Compound, System, Functional, Remark, Standard Gibbs free energy change at 25 °C [kJ mol⁻¹]
"the aqueous conversion of [Ga(C6H4O2)(OH)(H2O)3] (octahedral, singlet, ligand bound by 2 phenolic O) to [Ga(C6H5O2)(OH)2(H2O)] (tetrahedral, singlet, ligand bound by 1 phenolic O, protonated at phenolic O)", "balanced by liquid water; ligand, in any protonation state: catecholate", LC-ωPBE-D3(BJ)/SMD//B3LYP-D4 with no outer waters, not checked against measurements, 9.5
"aqueous conversion of C10H15N2O8⁻ (singlet, protonated at amine N ×2 and carboxyl O) to C10H15N2O8⁻ (singlet, closed by a hydrogen bond from an acidic OH to another of its oxygens, protonated at amine N ×2 and carboxyl O)", "ligand, in any protonation state: ethylenediaminetetraacetate", r²SCAN-D4/SMD//B3LYP-D4 with no outer waters, not checked against measurements, -2.6
"aqueous conversion of [Sn(HPO4)(OH)4(H2O)]²⁻ (octahedral, singlet, ligand bound by 1 phosphoryl O, protonated at phosphoryl O) to [Sn(H2PO4)(OH)5]²⁻ (octahedral, singlet, ligand bound by 1 phosphoryl O, protonated at phosphoryl O ×2)", "balanced by liquid water; ligand, in any protonation state: phosphate", ωB97M-V/SMD//B3LYP-D4 with 12 explicit outer waters and a learned potential's vibrations, not checked against measurements; unsure by about 10 kJ/mol, 29.0
"aqueous conversion of [Ti(C6H5O)(OH)3(H2O)] (distorted trigonal bipyramidal, singlet, ligand bound by 1 phenolic O) to [Ti(C6H6O)(OH)4] (trigonal bipyramidal, singlet, ligand bound by 1 phenolic OH)", "balanced by liquid water; ligand, in any protonation state: phenolate", LC-ωPBE-D3(BJ)/SMD//B3LYP-D4 with no outer waters, not checked against measurements, 14.2
"aqueous conversion of [Fe(NH3)2(OH)(H2O)2]⁺ (trigonal bipyramidal, quintet) to [Fe(NH3)2(OH)(H2O)]⁺ (tetrahedral, quintet)", H₂O(l) used to balance the equation, PBE0-D3(BJ)/SMD//B3LYP-D4 with no outer waters, not checked against measurements, 1.2
"aqueous conversion of [Bi(C6H5N3)(H2O)7]³⁺ (dodecahedral, singlet, ligand bound by 1 ring N, protonated at ring N) to [Bi(C6H5N3)(H2O)7]³⁺ (square antiprismatic, singlet, ligand bound by 1 ring N, protonated at ring N)", "ligand, in any protonation state: benzotriazole", ωB97M-V/SMD//B3LYP-D4 with 12 explicit outer waters and a learned potential's vibrations, not checked against measurements; unsure by about 10 kJ/mol, 4.0
"the aqueous conversion of [Ru(HO2)(H2O)5]³⁺ (octahedral, triplet, ligand bound by 1 O, protonated at O) to [Ru(HO2)(H2O)5]³⁺ (octahedral, singlet, ligand bound by 1 O, protonated at O)", "ligand, in any protonation state: peroxide", PBE0-D3(BJ)/SMD//B3LYP-D4 with no outer waters, "not checked against measurements; a structure keeps a stray imaginary mode; a ligand is largely a radical, so the oxidation state is only formal", 23.9
"aqueous conversion of [SrCl(OH)(H2O)5] (distorted pentagonal bipyramidal, singlet) to [SrCl(OH)(H2O)3] (trigonal bipyramidal, singlet)", H₂O(l) used to balance the equation, ωB97M-V/SMD//B3LYP-D4 with no outer waters, not checked against measurements, 18.4